First-principles data

The reaction Al(Me2amd)3* + 3 H* (on O) → Al vacancy holding 3 H + Al(Me2amd)3(g) (Me2amd = N,N'-dimethylacetamidinate) at a top Al atom (originally bonded to 3 O) on bare amorphous Al2O3 (1.11 nm² cell) was studied in ωB97M-V//r²SCAN+rVV10 (remark: not checked against measurements; a state may be metastable; crowded by its periodic images; one patch of a glass that a learned potential made), where its energy cost of releasing the etch product from the surface into the gas phase equals 3.34 eV.
The reaction Al(hfac)3* → Al vacancy + Al(hfac)3(g) at a top Al atom (originally bonded to 5 F) on amorphous AlF3 (1.39 nm² cell) was studied in ωB97M-V//r²SCAN+rVV10 (remark: not checked against measurements; a state may be metastable; crowded by its periodic images; one site of one small amorphous model), where its energy cost of releasing the etch product from the surface into the gas phase equals 2.75 eV.